{"compound": "NaY4Th3As6Te2", "space_group": "R-3m", "method": "r2SCAN", "shear modulus of elasticity [GPa]": 40, "Young's modulus E [GPa]": 101}
{"compound": "Zr₃₅TiNi₁₁BiN₁₂", "space_group": "Pmm2", "method": "r2SCAN", "shear modulus of elasticity [GPa]": 80, "Young's modulus E [GPa]": 206}
{"compound": "ZrCoGaAl₄", "space_group": "P4/mmm", "method": "r2SCAN", "shear modulus of elasticity [GPa]": 84, "Young's modulus E [GPa]": 205}
{"compound": "Zr₂Ta₂C₃As", "space_group": "P6₃/mmc", "method": "PBEsol", "shear modulus of elasticity [GPa]": 148, "Young's modulus E [GPa]": 367}
{"compound": "Ni₁₁CuSn₂Te₄", "space_group": "P4mm", "method": "PBEsol", "shear modulus of elasticity [GPa]": 46, "Young's modulus E [GPa]": 122}
{"compound": "Cu₂WO₄", "space_group": "C2/c", "method": "r2SCAN", "shear modulus of elasticity [GPa]": 32, "Young's modulus E [GPa]": 83}
{"compound": "PbLa₆O₄(PO₄)₄", "space_group": "P1̄", "method": "r2SCAN", "shear modulus of elasticity [GPa]": 42, "Young's modulus E [GPa]": 109}
{"compound": "ZnSnP₂", "space_group": "Cm", "method": "r2SCAN", "shear modulus of elasticity [GPa]": 43, "Young's modulus E [GPa]": 107}
{"compound": "Ba2IrAu2", "space_group": "Cmcm", "method": "r2SCAN", "shear modulus of elasticity [GPa]": 14, "Young's modulus E [GPa]": 39}
{"compound": "CuHfTe₂", "space_group": "P3m1", "method": "r2SCAN", "shear modulus of elasticity [GPa]": 20, "Young's modulus E [GPa]": 54}
{"compound": "BeSb₂", "space_group": "C2/c", "method": "r2SCAN+rVV10", "shear modulus of elasticity [GPa]": 38, "Young's modulus E [GPa]": 92}
{"compound": "Li₂MgB₄C₄", "space_group": "C2/m", "method": "r2SCAN+rVV10", "shear modulus of elasticity [GPa]": 122, "Young's modulus E [GPa]": 293}
{"compound": "Cs₁₂Ag₅CuSnTa₅Te₂₀Se₄", "space_group": "F222", "method": "r2SCAN+rVV10", "shear modulus of elasticity [GPa]": 6, "Young's modulus E [GPa]": 15}
{"compound": "Pb₃HgRu₄O₁₄", "space_group": "Pmna", "method": "r2SCAN", "shear modulus of elasticity [GPa]": 85, "Young's modulus E [GPa]": 213}
{"compound": "Sc₆Al₄N₃", "space_group": "Cmcm", "method": "r2SCAN", "shear modulus of elasticity [GPa]": 84, "Young's modulus E [GPa]": 204}
{"compound": "Ti₃Ni₃Sb₄", "space_group": "I4̄3d", "method": "r2SCAN", "shear modulus of elasticity [GPa]": 43, "Young's modulus E [GPa]": 115}
{"compound": "B₂SO₆", "space_group": "C2/m", "method": "r2SCAN+rVV10", "shear modulus of elasticity [GPa]": 22, "Young's modulus E [GPa]": 55}
{"compound": "Li12Al13O26", "space_group": "R-3", "method": "r2SCAN", "shear modulus of elasticity [GPa]": 102, "Young's modulus E [GPa]": 249}
{"compound": "Y₂Cu₂O₅", "space_group": "Pnma", "method": "r2SCAN+U", "shear modulus of elasticity [GPa]": 53, "Young's modulus E [GPa]": 137}
{"compound": "Bi4V2W2O17", "space_group": "P1", "method": "r2SCAN+U", "shear modulus of elasticity [GPa]": 29, "Young's modulus E [GPa]": 67}
{"compound": "NaLiCuAl₄Si₂", "space_group": "I4mm", "method": "r2SCAN", "shear modulus of elasticity [GPa]": 31, "Young's modulus E [GPa]": 78}
{"compound": "CsMo(SO4)2", "space_group": "P-3", "method": "r2SCAN+U", "shear modulus of elasticity [GPa]": 19, "Young's modulus E [GPa]": 46}
{"compound": "Ni₂AlSi₂", "space_group": "P3̄m1", "method": "r2SCAN", "shear modulus of elasticity [GPa]": 64, "Young's modulus E [GPa]": 170}
{"compound": "Sc₄AlN₃", "space_group": "Pmmn", "method": "r2SCAN", "shear modulus of elasticity [GPa]": 111, "Young's modulus E [GPa]": 267}